- LaIn2BiSe4 (space group P2/m), neutral In vacancy (site 2 of 2), 32-atom cell, from the pure elements: r²SCAN formation energy 0.60 eV
- MnFe₂Co, film, in (112̄0) orientation,, ≈7 Å thick, Mn → Re substitution at the outermost Mn sites: MS-B86bl (remark: doubtful) magnetic moment per atom 1.12 μB per atom
- tetragonal AuCu₈(110) (space group I4/mmm), 10.9 Å thick layer: r²SCAN surface energy per unit area 1.83 J/m^2
- trigonal Ta₃MnGa₂C₂ (space group P3m1): PBEsol+DMFT maximum long-time d-shell magnetic moment in the paramagnetic phase 2.128 μB, maximum equal-time d-shell moment 2.755 μB
- diiron carbide, film, in (010) orientation,, ≈10 Å thick, Fe → Cr substitution at the outermost Fe sites: PBEsol magnetic moment per atom 0.92 μB per atom
- Ga2SeS, N substituting for S in a sheet, 1 in 8: r²SCAN E_vac − E_VBM 5.99 eV
- SrTcO₃, film, in (110) orientation,, roughly 10 angstroms thick, using the ordered phase's crystallographic axes, outermost oxygen atoms replaced by sulfur: WC E_vac − E_VBM 3.99 eV
- Mg2Cd3SSe4 (space group Cm), neutral S interstitial, 30-atom cell, from the pure elements: HSE06 (remark: doubtful: it includes the strain energy of another functional's geometry) formation energy 1.13 eV
- Cu2CdSnSTe3 (space group Cm), P substituting for Te (site 2 of 2), 1 in 12: r²SCAN unit cell dimension a 8.505 Å, lattice constant b 8.559 Å, unit cell dimension c 7.288 Å, average of the 4 shortest interatomic distances from the doping site 2.377 Å, ΔV/V (per-atom volumes) -2.244 %
- BaSrBi2Cu2S6 (space group Amm2): r²SCAN calculated bandgap energy 1.80 eV
- monoclinic NbMo₃S₄Se₄ (space group Cm): HSE06+D3(BJ) calculated bandgap energy 0.00 eV
- orthorhombic Y₄ZnGa₃(100) (space group Imm2), 9.9 Å thick layer: HSE06 calculated bandgap energy 0.00 eV
- tetragonal sodium orthoantimonate (space group P4₁22): PBEsol (remark: doubtful) directional harmonic mean hole mass ⟨1/mh*⟩⁻¹ 7.277 m_0
- MgCu2SiS2Se2 (space group C2): HSE06 unit cell dimension a 11.93 Å, lattice constant b 5.549 Å, unit cell dimension c 5.559 Å
- LuScCl4Br2 (space group C2): Hartree-Fock calculated bandgap energy 12.50 eV
- tetragonal Ta₅W₄ (space group I4/mmm): PBEsol lowest zone-centre optic mode frequency (negative when imaginary) 103.7 1/cm